Relaxed structures from a DFT study of these cases, among others:
- the reaction HfI2* + F* + HI(g) → HfI3* + HF(g) at the added Hf atom (originally bonded to 6 F) on HfF4(100) with one added HfF4 unit
- the reaction HfI3* + F* → HfFI3(g) at the added Hf atom (originally bonded to 6 F) on HfF4(100) with one added HfF4 unit
- the reaction Hf* + 4 F* → HfF4(g) at the added Hf atom (originally bonded to 6 F) on HfF4(100) with one added HfF4 unit
- the reaction Hf* + 4 F* + 3 HI(g) → HfFI3(g) + 3 HF(g) at the added Hf atom (originally bonded to 6 F) on HfF4(100) with one added HfF4 unit
- the etch reaction HfF4(s) + 3 HI(g) → HfFI3(g) + 3 HF(g) of bulk HfF4 (C2/c)
- the reaction HfI2* + F* + SiI4(g) → HfI3* + SiFI3(g) at the added Hf atom (originally bonded to 6 F) on HfF4(100) with one added HfF4 unit
- the reaction Hf* + 4 F* + 3 SiI4(g) → HfFI3(g) + 3 SiFI3(g) at the added Hf atom (originally bonded to 6 F) on HfF4(100) with one added HfF4 unit
- the added Hf atom (originally bonded to 6 F) carrying 2 I (the surface has 2 F fewer) on HfF4(100) with one added HfF4 unit

They can include metastable forms and reference structures, such as a clean host or a free molecule. Learned potentials proposed many of the starting structures, and made any amorphous part.

A slab (F129Hf33I3), relaxed in r2SCAN+rVV10 with the first 54 atoms held:
165
Lattice="12.5099 0 0 -3.1301 12.1119 0 0 0 35" pbc="T T F"
F 6.862 3.337 6
F -0.847 4.198 6.009
F -0.958 9.393 6
F 3.844 10.254 6.009
F 12.185 1.041 6.611
F 3.534 3.062 6.595
F 4.365 7.097 6.611
F 8.224 9.118 6.595
F 9.27 5.714 6.898
F 1.45 11.769 6.898
F 7.005 0.626 7.086
F -0.815 6.682 7.086
F 9.272 3.13 7.294
F 1.452 9.186 7.294
Hf 7.364 2.529 7.61
Hf 10.753 4.718 7.566
Hf -0.456 8.585 7.61
Hf 2.933 10.774 7.566
F 1.586 2.205 8.095
F 6.276 8.261 8.095
F 4.196 5.037 8.199
F 8.885 11.093 8.199
F 5.468 2.561 8.308
F 10.158 8.617 8.308
F 11.482 2.902 8.389
F 3.661 8.958 8.389
Hf -0.117 1.059 8.47
Hf 3.429 3.119 8.461
Hf 4.573 7.115 8.47
Hf 8.118 9.175 8.461
F 7.421 4.031 8.985
F -0.319 5.206 9.028
F -0.399 10.087 8.985
F 4.371 11.262 9.028
F 1.973 4.347 9.243
F 6.662 10.404 9.243
F 10.512 0.708 9.254
F 3.602 1.217 9.28
F 8.157 1.512 9.276
F 6.129 6.044 9.302
F 2.691 6.764 9.254
F 8.292 7.274 9.28
F 0.337 7.568 9.277
F -1.691 12.1 9.302
F 9.638 5.04 9.384
F 1.818 11.096 9.384
F 0.243 1.979 10.409
F 4.248 3.604 10.396
Hf 7.881 5.522 10.368
Hf 1.084 5.927 10.354
F 4.932 8.034 10.409
F 8.938 9.661 10.396
Hf 0.06 11.578 10.368
Hf 5.774 11.983 10.354
F 7.168 0.321 11.42
F 6.283 4.593 11.419
F 2.769 5.392 11.435
F -0.656 6.388 11.415
F 0.859 9.929 11.398
F 5.287 10.254 11.445
F -1.518 10.651 11.417
F 7.45 11.443 11.417
F 4.661 0.385 11.51
F 2.287 0.93 11.512
F 9.454 1.519 11.512
F 8.668 3.913 11.458
F 0.611 4.202 11.476
F 9.35 6.438 11.516
F 6.972 6.969 11.519
F 1.628 7.56 11.519
F -0.016 0.387 12.294
Hf 0.913 2.266 12.342
Hf 4.383 4.42 12.32
F 4.691 6.433 12.344
Hf 5.61 8.325 12.328
F 7.479 9.125 12.345
Hf 9.076 10.48 12.296
F 2.788 3.076 12.384
F 5.182 2.57 12.736
F 3.615 8.599 12.726
F 9.867 8.629 12.732
F 11.436 2.584 12.758
F 2.582 10.796 12.977
Hf 5.971 0.706 13.123
F 7.558 2.059 13.109
Hf 9.423 2.874 13.121
F 10.327 4.764 13.108
Hf 10.65 6.778 13.143
F -0.257 8.141 13.149
Hf 1.619 8.937 13.08
F 0.324 10.352 13.84
F 5.669 4.759 13.939
F -0.155 5.758 13.853
F 5.598 9.685 13.912
F -2.152 10.831 13.913
F 7.871 10.94 13.944
F 4.082 0.539 14.003
F 9.732 0.97 14.003
F 1.567 1.151 13.996
F 0.956 3.57 14.011
F 8.042 4.201 13.98
F 3.16 4.883 14.036
F 8.678 6.589 13.985
F 6.283 7.282 14.035
F 4.46 11.843 14.001
F 1.926 7.084 14.053
F 10.078 3.203 15.047
F 2.418 9.357 15.015
F 6.127 1.449 15.088
Hf 1.4 5.301 15.078
Hf 7.147 5.689 15.084
F -1.764 7.4 15.066
Hf 6.163 11.312 15.07
Hf -0.654 11.694 15.061
F -0.935 9.76 15.836
F 2.856 1.295 16.131
F -0.228 4.426 16.11
F 5.385 6.04 16.137
F 0.434 6.804 16.132
F 6.995 9.712 16.056
F 4.538 10.443 16.139
F 8.425 0.74 16.237
F 6.686 3.869 16.205
F 8.82 5.178 16.203
F 1.079 11.268 16.217
F 7.64 12.088 16.297
F 2.185 3.813 16.396
F 2.777 6.208 16.391
F 7.54 7.25 16.419
F -2.229 11.879 16.391
Hf 2.655 10.167 16.915
Hf 6.969 1.979 16.992
F 11.319 2.244 17.019
Hf 10.438 4.129 16.974
Hf -0.899 8.091 17.111
F 1.121 8.881 17.13
F 6.263 0.001 17.318
F 4.928 2.258 17.27
F 8.761 2.945 17.338
F 10.775 6.135 17.275
F 3.714 8.413 17.322
F 9.63 8.506 17.294
Hf 2.999 2.554 17.827
Hf 4.198 6.481 17.815
Hf 12.022 0.495 17.861
F 1.028 1.934 17.914
Hf 7.559 8.735 17.904
F 4.116 4.479 17.958
F 8.504 10.579 18.133
F -0.841 10.017 18.291
F 5.967 7.181 18.383
F 6.043 9.741 18.501
F 3.244 0.648 18.599
F 10.685 4.035 18.829
F -0.34 7.539 18.821
F 6.913 2.03 18.87
F 10.752 0.831 19.196
F 3.273 6.627 19.438
F -2.287 12.004 19.357
F 8.214 8.032 19.52
F 2.635 3.167 19.563
I 2.279 10.25 19.791
Hf -0.523 11.169 19.973
I -1.584 9.276 21.536
I 3.268 0.773 21.962

A slab (F129Hf33I3), relaxed in r2SCAN+rVV10 with the first 54 atoms held:
165
Lattice="12.5099 0 0 -3.1301 12.1119 0 0 0 35" pbc="T T F"
F 6.862 3.337 6
F -0.847 4.198 6.009
F -0.958 9.393 6
F 3.844 10.254 6.009
F 12.185 1.041 6.611
F 3.534 3.062 6.595
F 4.365 7.097 6.611
F 8.224 9.118 6.595
F 9.27 5.714 6.898
F 1.45 11.769 6.898
F 7.005 0.626 7.086
F -0.815 6.682 7.086
F 9.272 3.13 7.294
F 1.452 9.186 7.294
Hf 7.364 2.529 7.61
Hf 10.753 4.718 7.566
Hf -0.456 8.585 7.61
Hf 2.933 10.774 7.566
F 1.586 2.205 8.095
F 6.276 8.261 8.095
F 4.196 5.037 8.199
F 8.885 11.093 8.199
F 5.468 2.561 8.308
F 10.158 8.617 8.308
F 11.482 2.902 8.389
F 3.661 8.958 8.389
Hf -0.117 1.059 8.47
Hf 3.429 3.119 8.461
Hf 4.573 7.115 8.47
Hf 8.118 9.175 8.461
F 7.421 4.031 8.985
F -0.319 5.206 9.028
F -0.399 10.087 8.985
F 4.371 11.262 9.028
F 1.973 4.347 9.243
F 6.662 10.404 9.243
F 10.512 0.708 9.254
F 3.602 1.217 9.28
F 8.157 1.512 9.276
F 6.129 6.044 9.302
F 2.691 6.764 9.254
F 8.292 7.274 9.28
F 0.337 7.568 9.277
F -1.691 12.1 9.302
F 9.638 5.04 9.384
F 1.818 11.096 9.384
F 0.243 1.979 10.409
F 4.248 3.604 10.396
Hf 7.881 5.522 10.368
Hf 1.084 5.927 10.354
F 4.932 8.034 10.409
F 8.938 9.661 10.396
Hf 0.06 11.578 10.368
Hf 5.774 11.983 10.354
F 7.163 0.313 11.419
F 8.656 3.906 11.441
F 6.281 4.594 11.414
F 2.771 5.397 11.431
F -0.663 6.385 11.408
F 0.858 9.959 11.443
F 5.295 10.253 11.445
F -1.523 10.654 11.422
F 7.461 11.446 11.411
F 4.671 0.38 11.508
F 2.291 0.925 11.516
F 9.448 1.509 11.52
F 0.605 4.208 11.47
F 9.348 6.463 11.493
F 6.969 6.963 11.532
F 1.615 7.57 11.511
F -0.005 0.388 12.312
Hf 0.913 2.268 12.333
Hf 4.389 4.423 12.314
Hf 5.605 8.326 12.339
Hf 9.073 10.483 12.305
F 2.782 3.081 12.363
F 4.685 6.441 12.351
F 7.479 9.122 12.357
F 5.168 2.57 12.746
F 11.435 2.579 12.734
F 3.604 8.617 12.72
F 9.872 8.635 12.734
F 10.329 4.762 13.025
Hf 5.974 0.711 13.125
F 7.549 2.082 13.1
Hf 9.425 2.876 13.114
Hf 10.639 6.769 13.106
F -0.259 8.115 13.144
Hf 1.612 8.932 13.112
F 2.551 10.802 13.076
F 5.687 4.766 13.932
F -0.212 5.75 13.9
F 5.584 9.682 13.915
F 0.266 10.296 13.922
F -2.154 10.832 13.939
F 7.855 10.957 13.941
F 4.053 0.53 13.976
F 9.742 1.009 14.042
F 1.579 1.186 14.011
F 0.939 3.587 13.981
F 8.074 4.22 13.972
F 3.181 4.864 14.014
F 8.687 6.595 13.98
F 1.927 7.019 13.984
F 4.497 11.869 13.954
F 6.266 7.273 14.063
F 10.139 3.272 15.01
Hf 1.417 5.297 15.043
F -1.762 7.422 15.043
F 6.108 1.436 15.079
Hf 7.155 5.685 15.098
F 2.296 9.245 15.053
Hf 6.15 11.316 15.088
Hf -0.65 11.733 15.065
F 6.966 9.68 16.032
F 6.766 3.855 16.15
F 0.487 6.838 16.123
F -1.014 9.882 16.056
F 4.485 10.5 16.118
F 8.414 0.756 16.234
F 2.942 1.319 16.165
F -0.161 4.429 16.159
F 8.884 5.221 16.202
F 5.389 5.913 16.226
F 1.054 11.279 16.218
F 2.277 3.8 16.259
F -2.247 11.998 16.338
F 7.611 12.03 16.348
F 2.787 6.164 16.37
F 7.485 7.222 16.443
Hf 6.967 1.982 16.998
F 11.284 2.213 16.951
Hf 10.466 4.106 16.964
Hf -0.953 8.056 16.974
Hf 2.627 10.18 16.99
F 3.722 8.366 17.122
F 9.565 8.53 17.058
F 4.938 2.45 17.226
F 6.195 0.077 17.332
F 8.784 2.955 17.32
F 10.872 6.122 17.328
F 0.975 8.949 17.296
F 1.022 2.072 17.71
Hf 2.994 2.615 17.771
Hf 4.171 6.542 17.82
Hf 12.049 0.529 17.88
Hf 7.602 8.777 17.881
F 8.656 10.594 18.149
F 3.87 4.52 18.17
F 5.913 7.282 18.396
F 6.163 9.856 18.512
F 3.349 0.828 18.686
F 10.773 3.99 18.81
F -0.977 8.173 18.839
F 2.764 10.099 18.849
F 6.92 2.127 18.864
F 10.714 0.852 19.151
F 0.927 0.239 19.339
F 3.151 6.804 19.368
F 8.31 7.974 19.424
F 2.391 2.847 19.646
Hf 2.529 0.816 20.718
I -0.184 10.35 21.266
I 4.829 1.848 21.691
I 0.661 1.647 22.451

A slab (F129Hf33I3), relaxed in r2SCAN+rVV10 with the first 54 atoms held:
165
Lattice="12.5099 0 0 -3.1301 12.1119 0 0 0 35" pbc="T T F"
F 6.862 3.337 6
F -0.847 4.198 6.009
F -0.958 9.393 6
F 3.844 10.254 6.009
F 12.185 1.041 6.611
F 3.534 3.062 6.595
F 4.365 7.097 6.611
F 8.224 9.118 6.595
F 9.27 5.714 6.898
F 1.45 11.769 6.898
F 7.005 0.626 7.086
F -0.815 6.682 7.086
F 9.272 3.13 7.294
F 1.452 9.186 7.294
Hf 7.364 2.529 7.61
Hf 10.753 4.718 7.566
Hf -0.456 8.585 7.61
Hf 2.933 10.774 7.566
F 1.586 2.205 8.095
F 6.276 8.261 8.095
F 4.196 5.037 8.199
F 8.885 11.093 8.199
F 5.468 2.561 8.308
F 10.158 8.617 8.308
F 11.482 2.902 8.389
F 3.661 8.958 8.389
Hf -0.117 1.059 8.47
Hf 3.429 3.119 8.461
Hf 4.573 7.115 8.47
Hf 8.118 9.175 8.461
F 7.421 4.031 8.985
F -0.319 5.206 9.028
F -0.399 10.087 8.985
F 4.371 11.262 9.028
F 1.973 4.347 9.243
F 6.662 10.404 9.243
F 10.512 0.708 9.254
F 3.602 1.217 9.28
F 8.157 1.512 9.276
F 6.129 6.044 9.302
F 2.691 6.764 9.254
F 8.292 7.274 9.28
F 0.337 7.568 9.277
F -1.691 12.1 9.302
F 9.638 5.04 9.384
F 1.818 11.096 9.384
F 0.243 1.979 10.409
F 4.248 3.604 10.396
Hf 7.881 5.522 10.368
Hf 1.084 5.927 10.354
F 4.932 8.034 10.409
F 8.938 9.661 10.396
Hf 0.06 11.578 10.368
Hf 5.774 11.983 10.354
F 7.151 0.306 11.402
F 6.269 4.616 11.402
F 2.782 5.407 11.423
F -0.669 6.382 11.421
F 0.874 9.956 11.429
F -1.531 10.656 11.415
F 7.47 11.455 11.415
F 4.671 0.372 11.507
F 2.291 0.929 11.513
F 9.441 1.502 11.537
F 8.626 3.916 11.474
F 0.603 4.215 11.461
F 9.35 6.474 11.491
F 6.972 6.979 11.517
F 1.598 7.564 11.515
F 5.304 10.257 11.455
F 0.002 0.392 12.347
Hf 0.914 2.271 12.32
Hf 4.391 4.429 12.312
Hf 5.602 8.328 12.341
Hf 9.069 10.486 12.322
F 2.775 3.097 12.357
F 4.686 6.452 12.385
F 7.476 9.134 12.372
F 5.178 2.581 12.708
F 11.429 2.57 12.702
F 3.59 8.634 12.708
F 9.867 8.625 12.737
F 10.313 4.752 12.989
Hf 5.974 0.722 13.112
F 7.549 2.092 13.068
Hf 9.439 2.865 13.141
Hf 10.637 6.762 13.098
Hf 1.602 8.935 13.124
F 2.529 10.819 13.136
F -0.258 8.093 13.177
F 0.215 10.337 13.821
F 4.023 0.639 13.942
F 0.885 3.61 13.943
F 5.739 4.753 13.915
F 1.92 6.949 13.947
F 5.564 9.654 13.942
F -2.149 10.818 13.919
F 4.522 11.876 13.899
F 1.627 1.25 14.009
F 3.205 4.859 14.013
F -0.295 5.728 13.966
F 8.735 6.545 14.004
F 6.346 7.267 14.029
F 7.819 10.959 13.982
F 9.728 1.036 14.108
F 8.116 4.146 14.109
F 6.119 1.475 15.047
F 10.281 3.294 15.014
Hf 1.413 5.264 15.03
Hf -0.616 11.779 15.029
Hf 7.161 5.679 15.115
F -1.774 7.544 15.075
F 2.189 9.164 15.059
Hf 6.085 11.303 15.115
F 1.207 11.282 15.913
F 2.336 3.602 16.038
F 0.439 6.863 16.012
F -2.42 12.083 16.03
F 5.348 6.049 16.1
F 6.863 9.681 16.119
F -0.947 9.948 16.099
F 4.356 10.511 16.073
F 8.323 0.726 16.237
F 8.978 5.253 16.243
F 6.722 3.947 16.254
F -0.105 4.445 16.261
F 7.525 7.213 16.433
F 7.501 12.062 16.436
F 2.878 1.106 16.462
F 2.674 5.989 16.488
Hf -0.95 8.074 16.911
Hf 6.894 1.994 16.998
Hf 10.491 4.084 16.997
F 3.653 8.281 16.971
F 11.362 2.214 17.094
F 9.593 8.496 17.125
Hf 2.546 10.172 17.078
F 4.861 2.382 17.154
F 8.792 2.912 17.205
F 1.023 8.726 17.327
F 6.16 0.102 17.398
F -1.522 6.215 17.494
Hf 12.151 0.394 17.785
Hf 2.927 2.782 17.807
Hf 4.169 6.534 17.789
Hf 7.549 8.711 17.923
F 1.101 1.862 18.01
F 4.251 4.521 18.078
F 8.546 10.521 18.11
F 0.911 10.929 18.338
F 5.944 7.23 18.365
F -1.736 11.567 18.47
F 1.893 4.152 18.63
F 6.154 9.753 18.672
F -0.983 8.962 18.793
F 3.286 9.967 18.79
F 6.882 2.247 18.858
F 10.547 4.051 18.866
F 11.331 0.793 19.423
F 3.241 6.808 19.392
F 8.356 7.909 19.426
Hf -0.432 10.681 19.873
I 3.558 1.4 20.284
I 1.361 9.523 21.487
I -2.517 10.717 21.594

A slab (F129Hf33I3), relaxed in r2SCAN+rVV10 with the first 54 atoms held:
165
Lattice="12.5099 0 0 -3.1301 12.1119 0 0 0 35" pbc="T T F"
F 6.862 3.337 6
F -0.847 4.198 6.009
F -0.958 9.393 6
F 3.844 10.254 6.009
F 12.185 1.041 6.611
F 3.534 3.062 6.595
F 4.365 7.097 6.611
F 8.224 9.118 6.595
F 9.27 5.714 6.898
F 1.45 11.769 6.898
F 7.005 0.626 7.086
F -0.815 6.682 7.086
F 9.272 3.13 7.294
F 1.452 9.186 7.294
Hf 7.364 2.529 7.61
Hf 10.753 4.718 7.566
Hf -0.456 8.585 7.61
Hf 2.933 10.774 7.566
F 1.586 2.205 8.095
F 6.276 8.261 8.095
F 4.196 5.037 8.199
F 8.885 11.093 8.199
F 5.468 2.561 8.308
F 10.158 8.617 8.308
F 11.482 2.902 8.389
F 3.661 8.958 8.389
Hf -0.117 1.059 8.47
Hf 3.429 3.119 8.461
Hf 4.573 7.115 8.47
Hf 8.118 9.175 8.461
F 7.421 4.031 8.985
F -0.319 5.206 9.028
F -0.399 10.087 8.985
F 4.371 11.262 9.028
F 1.973 4.347 9.243
F 6.662 10.404 9.243
F 10.512 0.708 9.254
F 3.602 1.217 9.28
F 8.157 1.512 9.276
F 6.129 6.044 9.302
F 2.691 6.764 9.254
F 8.292 7.274 9.28
F 0.337 7.568 9.277
F -1.691 12.1 9.302
F 9.638 5.04 9.384
F 1.818 11.096 9.384
F 0.243 1.979 10.409
F 4.248 3.604 10.396
Hf 7.881 5.522 10.368
Hf 1.084 5.927 10.354
F 4.932 8.034 10.409
F 8.938 9.661 10.396
Hf 0.06 11.578 10.368
Hf 5.774 11.983 10.354
F 7.176 0.333 11.431
F 6.286 4.589 11.422
F 2.77 5.39 11.436
F -0.665 6.38 11.404
F 0.848 9.934 11.408
F 5.283 10.255 11.446
F -1.519 10.651 11.416
F 7.446 11.443 11.418
F 4.668 0.396 11.494
F 2.288 0.929 11.513
F 9.451 1.526 11.505
F 8.676 3.911 11.452
F 0.612 4.201 11.475
F 9.346 6.429 11.531
F 6.971 6.963 11.522
F 1.629 7.556 11.524
F -0.018 0.385 12.285
Hf 0.913 2.266 12.34
Hf 4.385 4.419 12.321
F 4.691 6.433 12.345
Hf 5.609 8.323 12.327
F 7.475 9.123 12.331
Hf 9.076 10.479 12.294
F 2.793 3.074 12.388
F 5.188 2.571 12.747
F 3.614 8.599 12.718
F 9.861 8.627 12.737
F 11.437 2.582 12.767
F 2.568 10.798 12.953
Hf 5.964 0.701 13.127
Hf 9.419 2.871 13.116
F 10.342 4.763 13.134
Hf 10.66 6.78 13.143
F -0.261 8.147 13.108
Hf 1.62 8.941 13.082
F 7.557 2.056 13.152
F -0.123 5.776 13.829
F 8.038 4.238 13.933
F 5.657 4.764 13.95
F 5.596 9.671 13.915
F 0.331 10.311 13.907
F -2.141 10.831 13.908
F 7.876 10.919 13.94
F 4.049 0.525 13.959
F 9.73 0.945 13.971
F 1.541 1.153 13.994
F 0.972 3.573 14.008
F 3.158 4.895 14.038
F 8.709 6.608 14.023
F 6.291 7.274 14.037
F 4.446 11.82 14.005
F 1.919 7.12 14.087
F 10.025 3.171 15.049
F 2.485 9.404 15.001
F 6.095 1.39 15.108
Hf 1.406 5.299 15.083
Hf 7.152 5.687 15.086
F -1.705 7.433 15.067
Hf 6.164 11.305 15.066
Hf -0.668 11.712 15.068
F -0.978 9.823 15.913
F -0.27 4.419 16.032
F 2.855 1.348 16.083
F 7.003 9.702 16.05
F 8.43 0.739 16.216
F 6.707 3.829 16.165
F 8.809 5.157 16.204
F 5.41 6.016 16.183
F 0.44 6.743 16.169
F 4.551 10.43 16.166
F 1.099 11.312 16.182
F 7.653 12.088 16.254
F 2.816 6.251 16.374
F 7.553 7.245 16.431
F -2.242 11.943 16.396
F 2.141 3.844 16.458
Hf 2.639 10.182 16.899
Hf 6.983 1.965 17
F 11.39 2.256 16.961
Hf 10.442 4.115 16.961
F 1.115 8.854 17.014
Hf -0.885 8.079 17.107
F 4.937 2.257 17.268
F 8.785 2.926 17.347
F 10.755 6.12 17.258
F 9.651 8.486 17.319
F 3.179 12.103 17.388
F 3.641 8.469 17.513
Hf 3.013 2.529 17.831
Hf 4.191 6.491 17.837
Hf 11.985 0.508 17.866
Hf 7.578 8.746 17.902
F 1.05 1.887 17.975
F 4.088 4.483 17.966
F 8.568 10.586 18.073
F 5.954 7.233 18.381
F -0.75 9.95 18.388
F 3.266 0.558 18.462
F 6.101 9.796 18.506
F 10.758 3.999 18.807
F -0.284 7.454 18.777
F 1.889 10.432 18.786
F 10.456 0.801 18.919
F 6.924 2.107 18.869
F 3.299 6.559 19.481
F 8.231 8.084 19.537
F 2.755 3.017 19.622
Hf 0.178 11.027 19.897
I -2.431 12.051 20.532
I 4.811 0.619 21.382
I 0.096 9.04 21.683
